ordered In0.5Al0.5Sb0.5As0.5 [P3m1] by r²SCAN → density 4.869 g/cm³, mean distance to the nearest neighbour 2.604 Å, lattice constant a 4.316 Å, lattice constant c 21.47 Å, mean distance from the Sb site to its 4 nearest neighbours 2.732 Å
Be3 S1 Se5 Zn3 [P3m1] by PBEsol → density 4.700 g/cm³, mean distance to the nearest neighbour 2.279 Å, lattice constant a 3.765 Å, lattice constant c 18.71 Å, mean distance from the Be site to its 4 nearest neighbours 2.271 Å
MnFe2Co3Ni6 [Pmm2] by PBEsol → density 9.066 g/cm³, mean distance to the nearest neighbour 2.451 Å, lattice constant a 3.478 Å, lattice constant b 3.509 Å, lattice constant c 10.44 Å, mean distance from the Co site to its 12 nearest neighbours 2.468 Å
Pd by r²SCAN → density 11.83 g/cm³, mean distance to the nearest neighbour 2.764 Å, lattice constant a 3.909 Å, mean distance from the Pd site to its 12 nearest neighbours 2.764 Å; vs measured: density 12.023 g/cm³ (296 K, annealed), a = 3.89 Å (fcc, 298 K)
N1 Zn1 Zr3 [Cmcm] by PBE → density 6.813 g/cm³, mean distance to the nearest neighbour 2.376 Å, lattice constant a 3.350 Å, lattice constant b 11.53 Å, lattice constant c 8.912 Å, mean distance from the Zn site to its 8 nearest neighbours 2.888 Å
Lu1 O3 Y1 [Pm-3m] by r²SCAN → density 7.079 g/cm³, mean distance to the nearest neighbour 2.264 Å, lattice constant a 4.182 Å, mean distance from the Lu site to its 6 nearest neighbours 2.091 Å
C1 Ge4 Si4 Zr1 [R3m] by PBE → density 4.210 g/cm³, mean distance to the nearest neighbour 2.278 Å, lattice constant a 3.757 Å, lattice constant c 48.98 Å, mean distance from the Zr site to its first shell of neighbours 2.075 Å
Lu2 Nd1 O6 Y1 [R32] by PBEsol → density 8.225 g/cm³, mean distance to the nearest neighbour 2.169 Å, lattice constant a 5.809 Å, lattice constant c 14.07 Å, mean distance from the Nd site to its 3 nearest neighbours 2.239 Å
Al3GaN4 [P63mc] by PBE → density 3.932 g/cm³, mean distance to the nearest neighbour 1.910 Å, lattice constant a 6.297 Å, lattice constant c 5.084 Å, mean distance from the Al site to its 4 nearest neighbours 1.905 Å
B1 C3 Ti6 [Amm2] by r²SCAN → density 5.090 g/cm³, mean distance to the nearest neighbour 2.156 Å, lattice constant a 3.129 Å, lattice constant b 8.617 Å, lattice constant c 8.084 Å, mean distance from the Ti site to its first shell of neighbours 2.440 Å
S3 Se1 Sn1 Ta1 [P3m1] by PBE+D3(BJ) → density 6.349 g/cm³, mean distance to the nearest neighbour 2.560 Å, lattice constant a 3.456 Å, lattice constant c 12.00 Å, mean distance from the Sn site to its 6 nearest neighbours 2.641 Å
In1 O3 Sc1 [R3c] by PBE → density 5.464 g/cm³, mean distance to the nearest neighbour 2.095 Å, lattice constant a 5.467 Å, lattice constant c 14.64 Å, mean distance from the Sc site to its 6 nearest neighbours 2.152 Å